crystal, symmetry, theory, result
ScRh2Sb, #225, DFT-r2SCAN, ε2^inter(0.5 eV) 9.4; ε2^inter(0.75 eV) 13; ε2^inter(1 eV) 11; ε2^inter(1.25 eV) 9.3; ε2^inter(1.5 eV) 15; ε2^inter(2 eV) 12
Mg2Rh, Pnma, DFT-r2SCAN, ε2^inter(0.5 eV) 49; ε2^inter(0.75 eV) 23; ε2^inter(1 eV) 29; ε2^inter(1.25 eV) 35; ε2^inter(1.5 eV) 24; ε2^inter(2 eV) 12
Sr2Ni2Zn3, #12, DFT-r2SCAN, ε2^inter(3 eV) 9.6; ε2^inter(5 eV) 4.1
ScHfCu2, Fm-3m, DFT-r2SCAN, ε2^inter(0.5 eV) 72; ε2^inter(0.75 eV) 37; ε2^inter(1 eV) 23; ε2^inter(1.25 eV) 16; ε2^inter(1.5 eV) 15; ε2^inter(2 eV) 9.4
Ta5Ru3, #65, DFT-r2SCAN, ε2^inter(0.5 eV) 60; ε2^inter(0.75 eV) 45; ε2^inter(1 eV) 40; ε2^inter(1.25 eV) 36; ε2^inter(1.5 eV) 42; ε2^inter(2 eV) 39
EuAg5, #191, DFT-r2SCAN, ε2^inter(3 eV) 2.4; ε2^inter(5 eV) 4.3
Mg2Ru2SnGe, #99, DFT-r2SCAN, ε2^inter(0.5 eV) 13; ε2^inter(0.75 eV) 12; ε2^inter(1 eV) 17; ε2^inter(1.25 eV) 32; ε2^inter(1.5 eV) 30; ε2^inter(2 eV) 18
Sc2VIr5B2, #127, DFT-r2SCAN, ε2^inter(3 eV) 21; ε2^inter(5 eV) 13
RuRh2IrGa4, #166, DFT-r2SCAN, ε2^inter(0.5 eV) 15; ε2^inter(0.75 eV) 16; ε2^inter(1 eV) 17; ε2^inter(1.25 eV) 19; ε2^inter(1.5 eV) 17; ε2^inter(2 eV) 17
Ta2WCo9, #123, DFT-r2SCAN, ε2^inter(3 eV) 30; ε2^inter(5 eV) 8.0
Ti3Nb2Pt, Cmmm, DFT-r2SCAN, ε2^inter(3 eV) 17; ε2^inter(5 eV) 10
MgVNi2, #123, DFT-r2SCAN, ε2^inter(3 eV) 25; ε2^inter(5 eV) 6.0